Calculated properties

We ran ωB97M-V/SMD//B3LYP-D4 on the aqueous cleavage of the Si-O bond of Si(OH)3-OH by HF with HCl (with 3 extra water molecules treated explicitly, 1 mol L⁻¹ preassembled etchant, via an associative pathway) (remark: this method missed its lab check) and found that its electronic energy of the reactant complex relative to the separated reactants is -50.3 kJ/mol, its electronic energy of the first transition state relative to the separated reactants (Si-F forms and H transfer) is -16.6 kJ/mol, its electronic energy of the first intermediate relative to the separated reactants (adduct) is -38.8 kJ/mol, its electronic energy of the second transition state relative to the separated reactants (2 H transfers) is -27.2 kJ/mol, its electronic energy of the second intermediate relative to the separated reactants (adduct) is -65.6 kJ/mol and its electronic energy of the third intermediate relative to the separated reactants (adduct) is -65.9 kJ/mol.
When an O atom (bonded to 2 In and 1 Ga; 3.25 Å from the defect) at an O vacancy holding two H (charge 0; as two H on metals; the missing O was bonded to 2 Ga and 1 Zn; nearest metals Zn at 1.7 Å, Ga at 2.0 Å, Ga at 2.7 Å, Zn at 2.8 Å and Zn at 3.5 Å) in amorphous InGaZnO4 of low density (5.24 g/cm³) is calculated with LAK on r2SCAN geometries (remark: such values missed their lab check; a learned potential made the glass; includes a lasting rearrangement of the glass), the quadrupole coupling C_Q of ¹⁷O is 4.35 MHz.
We ran CCSD(T)-corrected RPA+rSE//r2SCAN+rVV10 on MeNH2 adsorbed on Si(100)-(2×1), with one Cl on each dimer atom (molecular adsorbate, areal density 0.85 nm⁻²) (remark: not checked against measurements) and found that its adsorption energy (negative if bound) is -0.39 eV.
When C diffusion along the Σ5 (001) twist grain boundary in fcc Rh is calculated with RPBE (remark: the same calculation in r2SCAN missed its lab check), the energy of the substitutional C above the most stable state of C there is 1.00 eV and the energy of the interstitial C above the most stable state of C there is 0.00 eV.